[DFT-PBEsol] CaAg2SiSe4 (I-42m) (remark: without LO-TO splitting): highest Γ-point phonon frequency = 400 1/cm
[hybrid DFT (HSE06)] NiCuSb2 (P-3m1, No. 164), (11-20) biaxial strain, ε∥ = +2%, ε⊥ = 0 (remark: without LO-TO splitting): highest Γ-point phonon frequency = 201 1/cm
[Stillinger-Weber (force field)] Zn4SSe2Te (I-42m, No. 121) (remark: without LO-TO splitting): highest Γ-point phonon frequency = 419 1/cm
[DFT (r2SCAN)] ordered In0.75Al0.25P (I-42m, No. 121) (remark: without LO-TO splitting): highest Γ-point phonon frequency = 416 1/cm
[DFT (r2SCAN)] KInC2O6 (R-3, No. 148) (remark: without LO-TO splitting): highest Γ-point phonon frequency = 1414 1/cm
[HISS] WRu3Si4 (R3, No. 146) (remark: without LO-TO splitting): highest Γ-point phonon frequency = 463 1/cm
[DFT-PBEsol] Na2LiTlI4 (Cmmm, No. 65), (010) biaxial strain, ε∥ = +1%, ε⊥ = 0 (remark: without LO-TO splitting): highest Γ-point phonon frequency = 188 1/cm
[r2SCAN+rVV10] CoI3 (R-3, No. 148), at a pressure of 3 GPa (remark: without LO-TO splitting): highest Γ-point phonon frequency = 257 1/cm
[DFT-PBEsol] Cd2MgSeTe2 (C2, No. 5) (remark: without LO-TO splitting): highest Γ-point phonon frequency = 275 1/cm
[PET-OMat-S (machine-learned potential)] TiRh2 (Cmmm) (remark: without LO-TO splitting): highest Γ-point phonon frequency = 262 1/cm
[DFT (r2SCAN)] ordered Si0.5Ge0.25Sn0.25 (Cm, No. 8), -1.5% [010] uniaxial strain, lateral dimensions fixed (remark: without LO-TO splitting): highest Γ-point phonon frequency = 443 1/cm
[r2SCAN+D3(BJ)] copper(I) phosphate (Cu3PO4) (P-3m1, No. 164) (remark: without LO-TO splitting): highest Γ-point phonon frequency = 1040 1/cm
[PET-OMAD-S (machine-learned potential)] SrPdH4 (Immm, No. 71), [001]–[100] shear strain: +1.5% (remark: without LO-TO splitting): highest Γ-point phonon frequency = 1920 1/cm
[bond-order (force field)] ordered Cd0.75Zn0.25Te (Amm2, No. 38), under uniaxial strain of +1.5% in the [100] direction (remark: without LO-TO splitting): highest Γ-point phonon frequency = 222 1/cm
[SevenNet-l3i5 (machine-learned potential)] ZnNbF6 (P312, No. 149) (remark: without LO-TO splitting): highest Γ-point phonon frequency = 571 1/cm
[DFT-PBEsol] Hf2RhAl3 (R-3m, No. 166) (remark: without LO-TO splitting): highest Γ-point phonon frequency = 478 1/cm